Simulation summary

* slab model of the antipolar orthorhombic Pbca Hf0.5Zr0.5O2 (100) surface (free-standing, 6 cation layers), indexed on a 10.0 × 5.2 × 5.1 Å cell, Hf and Zr in alternate planes, with 2 HF taken up on each face per 27 Å² cell: one-shot HSE06 on r2SCAN+rVV10 orbitals and geometries (remark: this method missed its lab check; sensitive to the arrangement of H; the k-mesh can miss a band edge) ionisation energy (from the bulk band edge, mean of both faces) 8.81 eV